DFT results

crystal; space group; functional; remark; energy of mixing from FeCoGa2 and RuCoGa2 in the P4/mmm structure [meV/atom]
Fe2RuCo3Ga6; C2/m, #12; r2SCAN+rVV10; doubtful: the cell and its end members may not have kept one structure; 16.36